Calculated properties

| formula | symmetry | system | functional | remark | formation energy [eV] |
|---|---|---|---|---|---|
| hexagonal MoTe₂ | - | Teᵢ⁰, 24-atom cell, Te-rich | rev-vdW-DF2 | doubtful: the cells may differ in a second way, such as a distortion that only some of them made, so their differences needn't come from the stated change | 2.86 |
| trigonal SnPtS₂Se₂ | P3m1 | V(S)⁰ (next to 3 Sn), 24-atom cell, from the pure elements | PET-MAD-S 1.6 (machine-learned potential) | doubtful: it includes the strain energy of another functional's geometry | 1.87 |
| monoclinic ZrSe₃ | P2₁/m | V(Se)⁰ (site 2 of 3), 32-atom cell, Zr-rich | PBE+D3(BJ) | - | -0.68 |
| trigonal Ta₆C₂N | P312 | V(C)⁰ (site 1 of 2), 27-atom cell, from the pure elements | PET-OMAD-S (machine-learned potential) | - | 2.40 |
| monoclinic ScInNb₂O₈ | P2 | Fᵢ⁰, 24-atom cell, from the pure elements | SevenNet-0 (machine-learned potential) | - | 0.38 |
| trigonal ordered Sn₀.₃₇₅Si₀.₁₂₅Ge₀.₅ | P3m1 | V(Ge)⁰ (next to 3 Ge and 1 Si), 32-atom cell, from the pure elements | PET-OMat-S (machine-learned potential) | - | 2.12 |
| tetragonal SnS₂ | I4̄2d | V(S)⁰, 30-atom cell, Sn-rich | DFT-PBE | - | 0.45 |
| tetragonal PbZnO₂ | P4/nmm | V(Zn)⁰, 32-atom cell, from the pure elements | vdW-DF-cx | doubtful: it includes the strain energy of another functional's geometry | 3.20 |
| ordered Sb₂Se₀.₅Te₂.₅ | - | Se(Te)⁰ (site 2 of 3) in a sheet, 20-atom cell, from the pure elements | DFT-PBE | - | -0.18 |
| orthorhombic NbW | Cmmm | V(W)⁰, 32-atom cell, W-rich | DFT-r2SCAN | doubtful: it includes the strain energy of another functional's geometry | 4.27 |
| BiSbTe3 | Cm | neutral Bi-on-Te antisite (site 2 of 9), 40-atom cell, from the pure elements | r²SCAN+D4 | doubtful: it includes the strain energy of another functional's geometry | 1.17 |
| monoclinic Sc₅InN₆ | P2/m | V(Sc)⁰ (site 2 of 3), 24-atom cell, from the pure elements | DFT-r2SCAN | - | 10.14 |
| monoclinic BaS₂ | C2/c | V(Ba)⁰, 24-atom cell, S-rich | r²SCAN+rVV10 | - | 2.09 |
| rhombohedral ordered GeTe₀.₂₅Se₀.₇₅ | R3m | V(Ge)⁰ (3-fold site), 32-atom cell, from the pure elements | PET-OMAD-S (machine-learned potential) | - | 0.14 |
| cubic Mg₄SnSiO₈ | F4̄3m | Sn(Mg)⁰, 28-atom cell, from the pure elements | DFT-r2SCAN | doubtful: it includes the strain energy of another functional's geometry | 5.32 |
| HfZrO4 | Pc | neutral Zr vacancy, 24-atom cell, from the pure elements | MACE-MPA-0+D3(BJ) (machine-learned potential) | - | 15.68 |
| sillimanite (Al₂SiO₅) | - | V(Al)⁰ (4-fold site), 32-atom cell, from the pure elements | DFT (LDA) | doubtful: it includes the strain energy of another functional's geometry | 13.87 |
| tetragonal CrN | I4/mmm | V(Cr)⁰, 32-atom cell, Cr-rich | DFT (LDA) | - | 0.90 |
| rock-salt ZrN | Fm-3m | neutral Zr vacancy, 32-atom cell, N-rich | revPBE | doubtful: it includes the strain energy of another functional's geometry | -0.84 |
| hexagonal MoSeTe | P6̄m2 | V(Se)⁰, 24-atom cell, from the pure elements | r²SCAN+rVV10 | doubtful: it includes the strain energy of another functional's geometry | 3.59 |
| trigonal ZrSn₄S₁₀ | P3̄m1 | Snᵢ⁰, 45-atom cell, from the pure elements | DFT (LDA) | doubtful: it includes the strain energy of another functional's geometry | 0.44 |
| cubic Ge₃N₄ | I4̄3d | Hᵢ⁰, 28-atom cell, Ge-rich | PET-OMat-S+D3(BJ) (machine-learned potential) | - | 0.13 |
| trigonal WMoSTe₃ | P3m1 | S(Te)⁰ (site 1 of 3), under +2.4% of biaxial strain in the (0001) plane (on the ordered crystal's own axes), 24-atom cell, from the pure elements | rev-vdW-DF2 | - | -1.19 |
| θ-Al2Cu | I4/mcm | neutral Al vacancy, 24-atom cell, Al-rich | DFT (LDA) | doubtful: it includes the strain energy of another functional's geometry | 1.75 |